Computed values

Q: What does r²SCAN+rVV10//rev-vdW-DF2 give for CH3C(CH2)CH3 transfer from adsorbed Ta(CH3C(CH2)CH3)Br4 to the Al-terminated Al3Ta(110) surface to leave adsorbed TaBr4 (remark: this method puts whole depositions too far uphill)?
A: The reaction energy with each species adsorbed separately is -0.84 eV.

Task: estimate the optB88-vdW//rev-vdW-DF2 result for the H-transfer step from adsorbed NH2N to the Cu(111) surface, NH2N* → NHN* + H* (remark: not checked against measurements).
Answer: reaction energy with each species adsorbed separately 0.48 eV